We ran vdW-DF-cx on a Cu atom occupying a Rh lattice site ($\mathrm{Cu_{Rh}}$) in MoIr$_{2}$Rh in No. 63 (1 in 8) (remark: doubtful: it includes the strain energy of another functional's geometry) and found that its substitution energy is 1.11 eV.
We ran LDA on Sb substituting for Pb (6-fold site) in Pb2O3 in R-3 (1 in 16) (remark: doubtful: it includes the strain energy of another functional's geometry) and found that its substitution energy is -1.67 eV.